r2SCAN predicts that HfPdCu [I4mm] has a formation energy of -0.54 eV per atom. r²SCAN+rVV10 gives Tl2InBr3 [R-3c] a formation energy of -0.83 eV per atom. r²SCAN+rVV10 predicts that K4As3 [Cmcm] has a formation energy of -0.57 eV per atom. r²SCAN+rVV10 gives Na2TlRuCl8 [P2/m] a formation energy of -1.29 eV per atom. r2SCAN predicts that K4ZnSi2O7 [P-1] has a formation energy of -2.35 eV per atom. r2SCAN gives Mg2Al4Si5O18 [P1] a formation energy of -3.12 eV per atom. In the lab, Mg2Al4Si5O18 (cordierite, Cccm) shows a formation enthalpy of -9113.2 kJ/mol, or -3.257 eV/atom (298 K). r2SCAN gives Ti10Ga6N [P-31m] a formation energy of -0.70 eV per atom. r2SCAN gives primitive tetragonal DyRh4B4 a formation energy of -0.65 eV per atom. r2SCAN predicts that Ca3Au4Zn2 [C2/m] has a formation energy of -0.70 eV per atom. r²SCAN+U+rVV10 predicts that Fe2SbCl8 [C2/m] has a formation energy of -0.95 eV per atom. r2SCAN predicts that RbNaGeO3 [Pna21] has a formation energy of -1.93 eV per atom. r2SCAN gives Ca2PdGa3 [Cm] a formation energy of -0.69 eV per atom. r2SCAN predicts that Gd3ReO7 [Cmcm] has a formation energy of -3.12 eV per atom. r²SCAN+U predicts that La9Ni5O19 [Fmm2] has a formation energy of -2.90 eV per atom. r2SCAN gives YMg11Rh [C2/m] a formation energy of -0.12 eV per atom. r²SCAN+rVV10 gives La3Au2Sb3 [P63/mmc] a formation energy of -1.22 eV per atom.